First-principles data

magnesium zinc cadmium oxide (MgZn2Cd3O6) (No. 5) was studied in PBEsol (remark: doubtful: the gap is so narrow that the bands may be inverted), where its hole mass (harmonic mean over directions) equals 0.215 m_e. Within SevenNet-l3i5+D3(BJ) (machine-learned potential), a neutral vacant Ga site in zinc-blende gallium arsenide (32-atom simulation cell, Ga-rich chemical potentials) is found to have a formation energy of 2.12 eV.